According to B2GP-PLYP-D3(BJ)//ωB97X-D3(BJ), the gas-phase dissociation AuI → Au + I (remark: not checked against measurements; includes a large, rough spin-orbit shift) has a dissociation energy at 0 K of 2.32 eV. According to r²SCAN-D4//ωB97X-D3(BJ), the reaction CdH2(g) → CdH(g) + H(g) (remark: not checked against measurements) has a dissociation energy at 0 K of 2.96 eV. At the ωB97M-V//ωB97X-D3(BJ) level, the gas-phase dissociation In(MeCp)Me → InMe + MeCp (remark: not checked against measurements) shows a dissociation energy at 0 K of 1.08 eV. At the B2GP-PLYP-D3(BJ)//ωB97X-D3(BJ) level, the reaction TaF3Cl(g) → TaF3(g) + Cl(g) (remark: not checked against measurements) shows a dissociation energy at 0 K of 4.13 eV. According to B2GP-PLYP-D3(BJ)//ωB97X-D3(BJ), the reaction CHI3(g) → CHI2(g) + I(g) (remark: not checked against measurements) has a dissociation energy at 0 K of 1.93 eV. At the r²SCAN-D4//ωB97X-D3(BJ) level, the gas-phase dissociation B(OMe)3 → B(OMe)2 + OCH3 (remark: not checked against measurements) shows a dissociation energy at 0 K of 5.40 eV. According to PBE0-D3(BJ)//ωB97X-D3(BJ), the gas-phase dissociation Ge(vinyl) → Ge + C2H3 (remark: not checked against measurements; an atom's spin-orbit lowering may be too small) has a dissociation energy at 0 K of 3.01 eV. According to r²SCAN-D4//ωB97X-D3(BJ), the reaction CFCl3(g) → CCl3(g) + F(g) (remark: not checked against measurements) has a dissociation energy at 0 K of 4.35 eV.